First-principles data

Q: What does r2SCAN give for TiNbC2 in R-3m (remark: metallic, and in good metals electrons carry most of the heat)?
A: The electronic thermal conductivity by Wiedemann Franz at 300 K is 38.00 W/(m K), the Debye mean of the sound speeds is 6.33 km/s, the highest sound speed in any direction is 9.72 km/s, the lowest sound speed in any direction is 5.50 km/s, the acoustic impedance of a polycrystal is 60.2 MRayl and the least lattice thermal conductivity at 300 K by Cahill's model is 1.60 W/(m K).

Q: What does r²SCAN+rVV10 give for ordered Zr0.75Ti0.25N in R-3m (remark: metallic, and in good metals electrons carry most of the heat)?
A: The electronic thermal conductivity by Wiedemann Franz at 300 K (r2SCAN) is 34.00 W/(m K), the Debye mean of the sound speeds is 5.43 km/s, the highest sound speed in any direction is 9.09 km/s, the lowest sound speed in any direction is 4.42 km/s, the acoustic impedance of a polycrystal is 58.4 MRayl and the least lattice thermal conductivity at 300 K by Cahill's model is 1.47 W/(m K).

Task: estimate the r²SCAN+rVV10 result for tungsten tetraboride in P6_3/mmc (remark: metallic, and in good metals electrons carry most of the heat).
Answer: electronic thermal conductivity by Wiedemann Franz at 300 K (r2SCAN) 56.00 W/(m K), Debye mean of the sound speeds 5.50 km/s, highest sound speed in any direction 10.58 km/s, lowest sound speed in any direction 4.41 km/s, acoustic impedance of a polycrystal 75.3 MRayl and least lattice thermal conductivity at 300 K by Cahill's model 1.72 W/(m K)

Q: What does r2SCAN give for scandium monoxide in Pmmn (remark: metallic, and in good metals electrons carry most of the heat)?
A: The electronic thermal conductivity by Wiedemann Franz at 300 K is 18.00 W/(m K), the Debye mean of the sound speeds is 4.56 km/s, the highest sound speed in any direction is 8.34 km/s, the lowest sound speed in any direction is 3.35 km/s, the acoustic impedance of a polycrystal is 27.4 MRayl and the least lattice thermal conductivity at 300 K by Cahill's model is 1.19 W/(m K).